formula & space group & method & result \\
\hline
Hf8Zr3TiN4 & C2/m & r2SCAN & density ρ 10.86 g/cm^3; mean distance to the closest neighbouring atom 2.207 Å; cell parameter a 10.71 Å; b-axis lattice constant 9.507 Å; unit-cell edge length c 5.528 Å; lattice parameter β (conventional cell) 101.1 deg \\
Cs4Au4I3Br9 & Amm2 & r2SCAN & density ρ 5.463 g/cm^3; mean distance to the closest neighbouring atom 2.802 Å; cell parameter a 11.58 Å; b-axis lattice constant 11.29 Å; unit-cell edge length c 11.26 Å; mean nearest-neighbor distance dNN(Br) 2.474 Å \\